Simulation summary

With r²SCAN-D4//PBE0-D3(BJ), we obtain for the gas-phase reaction Al(CH3CH(CH2)CH3)2(CH3) → AlH(CH3CH(CH2)CH3)(CH3) + CH3C(CH2)CH3 (remark: the same calculation in ωB97M-V missed its lab check) a ΔH_298K of reaction of 105.3 kJ mol⁻¹.
With ωB97M-V//PBE0-D3(BJ), we obtain for the gas-phase reaction Al(CH3CH(CH3)O)Cl2 → Al(CH3CH(CH3)O)Cl + Cl (remark: not checked against measurements) a ΔH_298K of reaction of 498.4 kJ mol⁻¹.
With r²SCAN-D4//ωB97X-D3(BJ), we obtain for the gas-phase protolysis CoCp2 + HCOOH → Co(HCOO)Cp + CpH (remark: the same calculation in ωB97M-V missed its lab check on transition metals' reaction enthalpies) a 298 K reaction enthalpy of 61.4 kJ mol⁻¹.
Calculations on the gas-phase ligand exchange Si(CH3)3(N(CH3)2) + Zn(C2H5)2 → Si(CH2CH3)(CH3)2(N(CH3)2) + Zn(C2H5)(CH3) with r²SCAN-D4//ωB97X-D3(BJ) (remark: not checked against measurements) yield a 298 K reaction enthalpy of -9.7 kJ mol⁻¹.
With PW6B95-D3(BJ)//ωB97X-D3(BJ), we obtain for the gas-phase silylation Zn(CH3)2 + Si2H6 → Zn(SiH3)(CH3) + SiH3CH3 (remark: not checked against measurements) a 298 K reaction enthalpy of -34.4 kJ mol⁻¹.
Calculations on the gas-phase reaction WHCl3 → WCl2 + HCl with r²SCAN-D4//PBE0-D3(BJ) (remark: not checked against measurements; a ground state's spin is unsure) yield a ΔH_298K for the reaction of 288.7 kJ mol⁻¹.
Calculations on the gas-phase ligand exchange NiCp2 + AlCl3 → NiCpCl + AlCpCl2 with r²SCAN-D4//ωB97X-D3(BJ) (remark: not checked against measurements) yield a 298 K reaction enthalpy of 66.0 kJ mol⁻¹.
Calculations on the gas-phase reaction InH2Br → InH + HBr with CCSD(T)//PBE0-D3(BJ) (remark: not checked against measurements) yield a ΔH_298K for the reaction of 130.6 kJ mol⁻¹.
With PBE0-D3(BJ), we obtain for the gas-phase reaction V(NEtMe)4 + NH3 → V(NH2)(NEtMe)3 + HNEtMe (remark: not checked against measurements) a ΔH_298K for the reaction of 16.5 kJ mol⁻¹ and a ΔS of reaction at T = 298 K and p = 1 bar of 38 J/(mol K).
Calculations on the gas-phase ligand-exchange reaction MoBr4 + AlH(CH3)2 → MoHBr3 + Al(CH3)2Br with r²SCAN-D4//ωB97X-D3(BJ) (remark: not checked against measurements) yield a 298 K reaction enthalpy of -48.8 kJ mol⁻¹.
Calculations on the gas-phase reaction SiCl3N(C(CH3)(NCH3))(CH3) → SiCl3N(C(CH3)(N))(CH3) + CH3 with ωB97M-V//PBE0-D3(BJ) (remark: not checked against measurements) yield a ΔH_298K of reaction of 356.1 kJ mol⁻¹.
With ωB97M(2)//PBE0-D3(BJ), we obtain for the gas-phase reaction SiHCl3 + HF → SiFCl3 + H2 a ΔH_298K for the reaction of -124.5 kJ mol⁻¹.
Calculations on the gas-phase reaction Hf(CH3O)(MeCp)2(CH3) + cyclo[NHSiH2NHSiH2] → Hf(cyclo[NSiH2NHSiH2])(CH3O)(MeCp)(CH3) + MeCpH (second reactant: a molecular model of a silazane ring of two Si; surface modeled: silicon nitride; MeCpH: 1-methylcyclopentadiene) with ωB97M-V//ωB97X-D3(BJ) (remark: not checked against measurements; a structure keeps a stray imaginary mode) yield a 298 K reaction enthalpy of 41.7 kJ mol⁻¹, a free enthalpy of reaction ΔrG at 100 °C and 1 bar of 27.6 kJ mol⁻¹, a free enthalpy of reaction ΔrG at 200 °C and 1 bar of 25.1 kJ mol⁻¹, a free enthalpy of reaction ΔrG at 300 °C and 1 bar of 22.8 kJ mol⁻¹ and a free enthalpy of reaction ΔrG at 400 °C and 1 bar of 20.7 kJ mol⁻¹.
With ωB97M-V//PBE0-D3(BJ), we obtain for the gas-phase reaction Rh(thd)3 + NH3 → Rh(NH2)(thd)2 + Hthd (thd: 2,2,6,6-tetramethyl-3,5-heptanedionato) (remark: not checked against measurements) a ΔH_298K for the reaction of 164.0 kJ mol⁻¹, a reaction Gibbs free energy at 298 K and 1 bar of 140 kJ mol⁻¹, a reaction Gibbs free energy at 500 K and 1 bar of 123 kJ mol⁻¹ and a reaction Gibbs free energy at 700 K and 1 bar of 105 kJ mol⁻¹.
Calculations on the gas-phase ligand exchange Cu(P(CH3)3)(acac) + AlH3 → CuH(P(CH3)3) + AlH2(acac) (acac: acetylacetonate) with PBE0-D3(BJ)//ωB97X-D3(BJ) (remark: not checked against measurements) yield a 298 K reaction enthalpy of -137.0 kJ mol⁻¹.
With r²SCAN+rVV10//PBE0-D3(BJ), we obtain for the gas-phase reaction Al(C2H5)F2 → AlF2 + C2H5 (remark: not checked against measurements) a ΔH_298K of reaction of 300.2 kJ mol⁻¹.
With ωB97M(2)//PBE0-D3(BJ), we obtain for the gas-phase reaction IrCl3 + H2 → IrHCl2 + HCl (remark: not checked against measurements) a ΔH_298K for the reaction of -27.5 kJ mol⁻¹.
Calculations on the protonolysis reaction RuOF4(g) + N2H4(g) → RuO(NH2NH)F3(g) + HF(g) with PBE0-D3(BJ)//ωB97X-D3(BJ) (remark: the same calculation in ωB97M-V missed its lab check on transition metals' reaction enthalpies) yield a 298 K reaction enthalpy of -143.7 kJ mol⁻¹.
Calculations on the gas-phase ligand-exchange reaction NbI5 + AlCl3 → NbClI4 + AlCl2I with CCSD(T)//ωB97X-D3(BJ) (remark: not checked against measurements) yield a 298 K reaction enthalpy of 9.8 kJ mol⁻¹.
Calculations on the gas-phase protolysis MoOCl4 + CH3CH(CH3)OH → MoO(CH3CH(CH3)O)Cl3 + HCl with ωB97M-V//ωB97X-D3(BJ) (remark: this method missed its lab check on transition metals' reaction enthalpies) yield a 298 K reaction enthalpy of -47.3 kJ mol⁻¹, a free enthalpy of reaction ΔrG at 100 °C and 1 bar of -36.6 kJ mol⁻¹, a free enthalpy of reaction ΔrG at 200 °C and 1 bar of -33.1 kJ mol⁻¹, a free enthalpy of reaction ΔrG at 300 °C and 1 bar of -29.7 kJ mol⁻¹ and a free enthalpy of reaction ΔrG at 400 °C and 1 bar of -26.3 kJ mol⁻¹.
With r²SCAN-D4//PBE0-D3(BJ), we obtain for the gas-phase reaction IrCl(CO)2 + H2 → IrH(CO)2 + HCl (remark: not checked against measurements) a ΔH_298K for the reaction of 114.4 kJ mol⁻¹.
With ωB97M-V//PBE0-D3(BJ), we obtain for the gas-phase reaction SiI2(CH3)2 → SiI2CH2 + CH4 (remark: not checked against measurements) a ΔH_298K of reaction of 242.3 kJ mol⁻¹.
Calculations on the gas-phase reaction BiH2(NHMe) → BiH3 + HN=CH2 with PBE0-D3(BJ) (remark: not checked against measurements) yield a ΔH_298K for the reaction of 87.6 kJ mol⁻¹ and a ΔS of reaction at T = 298 K and p = 1 bar of 143 J/(mol K).
Calculations on the gas-phase reaction RuO4 + SiF(OH)(OSiH3)2 → RuO3(OSiF(OSiH3)2)(OH) (second reactant: a molecular model of a silanol beside a fluoride; surface modeled: silica) with PBE0-D3(BJ)//ωB97X-D3(BJ) (remark: not checked against measurements; a species has a lower, rearranged form) yield a 298 K reaction enthalpy of 99.5 kJ mol⁻¹.